First-principles data

formula  case  theory  remark  thermodynamic threshold energy at 0 K [eV]
gas-phase dissociative ionization e⁻ + SiH3CH2SiH2Me → SiH2Me⁺ + CH2SiH3 + 2 e⁻  parent molecule: 1,3-disilabutane  PBE0-D3(BJ)//ωB97X-D3(BJ)  not checked against measurements  11.09
gas-phase dissociative ionization e⁻ + BMeI → BMe + I⁺ + 2 e⁻  -  PBE0-D3(BJ)//ωB97X-D3(BJ)  not checked against measurements  13.17